Calculated properties

harmonic transition-state theory on optB88-vdW//rev-vdW-DF2 run on reaction Ru(cymene)(tmm)* → Ru(CH2C(CH)CH2)(cymene)* + H* on Ru(0001) precovered with 7.5 O per nm², 1.59 nm² cell, cymene: p-cymene, tmm: trimethylenemethane (remark: the same calculation in rev-vdW-DF2 missed its lab check on clean surfaces' barriers; any barrier to entering the layer is left out; may be too fast, as any rise to the separated fragments isn't counted) finished: log₁₀ of the reaction probability per gas-surface collision at 300 °C, without blocking by the layer = 0.0